MgYPdAg in F-43m / r2SCAN+D3(BJ) / computed band gap 0.00 eV